DFT results

A surface Ir atom (bonded to 9 Ir, and to O of the adsorbate; 1.2 Å below the adsorbate-free surface's top heavy atom) beside reacted H2O2 (split into 2 × OH (on Ir)) on Ir(111) surface with a 1/4 ML (2×2) oxygen overlayer in fcc hollow sites (θ = 0.98 nm⁻²) was studied in r²SCAN+rVV10 (remark: other products may be lower), where its minimum bond distance r_min(Ir–Ir) equals 2.66 angstrom, its length of the longest iridium–iridium bond equals 2.81 angstrom and its length of the Ir-O bond to the adsorbed species equals 2.01 angstrom.